Computed values

* gaseous NbF5(NMe3), name: pentafluoro(trimethylamine)niobium: ωB97X-D3(BJ) θ_max(F–Nb–N) 176 degrees